Q: What does r2SCAN with semicore states give for an O atom (bonded to 3 In at 2.06 to 2.15 Å) in In-Zn-O in the amorphous phase (In:Zn at. ratio 2:1) (no defects, quench #1) (remark: such values missed their lab check; a learned potential made the glass)?
A: The quadrupole coupling C_Q of ¹⁷O is 4.97 MHz.

Q: What does LAK on r2SCAN geometries give for an O atom (bonded to 3 Ga; 2.81 Å from the defect) at interstitial H (charge -1; as H on metal; nearest metals Ga at 1.5 Å, Ga at 2.9 Å, Ga at 2.9 Å, Ga at 3.0 Å and Ga at 3.0 Å) in non-crystalline Ga$_2$O$_3$ (remark: such values missed their lab check; a learned potential made the glass; usually not the lowest form at this charge; includes a lasting rearrangement of the glass)?
A: The quadrupole coupling C_Q of ¹⁷O is 5.71 MHz.

Q: What does HSE06 on r2SCAN geometries give for an O atom (bonded to 3 In and 1 Zn; 3.44 Å from the defect) at an O vacancy holding one H (charge +1; as H on metal; the missing O was bonded to 1 In, 1 Ga and 1 Zn; nearest metals Ga at 2.0 Å, Zn at 2.0 Å, In at 2.5 Å, Zn at 3.2 Å and In at 3.4 Å) in amorphous InGaZnO4 (remark: such values missed their lab check; a learned potential made the glass)?
A: The quadrupole coupling C_Q of ¹⁷O is 4.52 MHz.

Q: What does r²SCAN give for an O atom (bonded to 1 In, 1 Ga and 2 Zn at 1.88 to 2.33 Å) in amorphous multicomponent oxide with In, Ga and Zn cations in a mole ratio of 1:1:2 (no defects, quench #4) (remark: such values missed their lab check; a learned potential made the glass)?
A: The quadrupole coupling C_Q of ¹⁷O is -2.92 MHz and the field-gradient asymmetry η is 0.23.

Task: estimate the r²SCAN result for an O atom (bonded to 3 In and 1 Ga; 2.99 Å from the defect) at an O vacancy (charge +2; the missing O was bonded to 3 In and 1 Ga; nearest metals In at 2.2 Å, Ga at 2.3 Å, In at 2.3 Å, In at 2.8 Å and Ga at 3.1 Å) in In-Ga-O in the amorphous phase (In:Ga at. ratio 3:1) (remark: such values missed their lab check; a learned potential made the glass).
Answer: quadrupole coupling C_Q of ¹⁷O 2.92 MHz and field-gradient asymmetry η 0.61

Task: estimate the r²SCAN result for an O atom (bonded to 2 In and 2 Zn; 2.79 Å from the defect) at interstitial H (charge +1; as a hydroxyl; nearest metals Zn at 2.5 Å, Zn at 2.6 Å, In at 2.8 Å, Zn at 2.9 Å and Zn at 3.0 Å) in amorphous multicomponent oxide with In, Ga and Zn cations in a mole ratio of 2:1:2 (remark: such values missed their lab check; a learned potential made the glass).
Answer: quadrupole coupling C_Q of ¹⁷O 1.48 MHz and field-gradient asymmetry η 0.82

Q: What does LAK on r2SCAN geometries give for an O atom (bonded to 4 In; 2.78 Å from the defect) at interstitial H (charge -1; as H on metal; nearest metals Ga at 1.7 Å, In at 1.8 Å, Zn at 2.7 Å, In at 3.2 Å and In at 3.3 Å) in amorphous multicomponent oxide with In, Ga and Zn cations in a mole ratio of 3:1:1 (remark: such values missed their lab check; a learned potential made the glass; usually not the lowest form at this charge)?
A: The quadrupole coupling C_Q of ¹⁷O is -3.25 MHz.

Task: estimate the r2SCAN with semicore states result for an O atom (bonded to 3 In and 1 Zn at 1.99 to 2.38 Å) in In-Zn-O in the amorphous phase (In:Zn at. ratio 1:3) (no defects, quench #2) (remark: such values missed their lab check; a learned potential made the glass).
Answer: quadrupole coupling C_Q of ¹⁷O 1.52 MHz

Task: estimate the r²SCAN result for an O atom (bonded to 1 In, 1 Ga and 2 Zn; 2.89 Å from the defect) at interstitial H (charge -1; as H on metal; nearest metals Zn at 1.6 Å, Ga at 1.9 Å, Zn at 2.3 Å, Ga at 2.8 Å and Ga at 3.0 Å) in amorphous multicomponent oxide with In, Ga and Zn cations in a mole ratio of 2:3:1 (remark: such values missed their lab check; a learned potential made the glass; usually not the lowest form at this charge).
Answer: quadrupole coupling C_Q of ¹⁷O 3.05 MHz and field-gradient asymmetry η 0.85

Task: estimate the r²SCAN result for an O atom (bonded to 3 In and 1 Zn at 2.05 to 2.18 Å) in amorphous multicomponent oxide with In, Ga and Zn cations in a mole ratio of 2:2:1 (no defects, quench #8) (remark: such values missed their lab check; a learned potential made the glass).
Answer: quadrupole coupling C_Q of ¹⁷O -2.21 MHz and field-gradient asymmetry η 0.07

Q: What does LAK on r2SCAN geometries give for an O atom (bonded to 3 In; 3.11 Å from the defect) at an O vacancy holding one H (charge -1; as H on metal; the missing O was bonded to 3 In and 1 Ga; nearest metals In at 1.8 Å, In at 2.4 Å, Ga at 2.6 Å, In at 3.5 Å and In at 3.6 Å) in amorphous multicomponent oxide with In, Ga and Zn cations in a mole ratio of 2:1:1 (remark: such values missed their lab check; a learned potential made the glass; it may ionize in a larger cell; metals trap two of the electrons, and in HSE06 such forms are almost never as stable as charge +1; includes a lasting rearrangement of the glass)?
A: The quadrupole coupling C_Q of ¹⁷O is 4.20 MHz.

Task: estimate the HSE06 on r2SCAN geometries result for an O atom (bonded to 1 In and 3 Zn; 3.22 Å from the defect) at an O vacancy (charge 0; the missing O was bonded to 1 In and 3 Zn; nearest metals Zn at 1.5 Å, Zn at 1.7 Å, Zn at 1.7 Å, Zn at 2.7 Å and In at 3.0 Å) in In-Zn-O in the amorphous phase (In:Zn at. ratio 1:1) (remark: such values missed their lab check; a learned potential made the glass; it may ionize in a larger cell; includes a lasting rearrangement of the glass).
Answer: quadrupole coupling C_Q of ¹⁷O -1.74 MHz